DFT results

| Compound | Symmetry | Method | Enthalpy of formation [eV per atom] |
|---|---|---|---|
| IrInSn | F-43m | r2SCAN meta-GGA | -0.29 |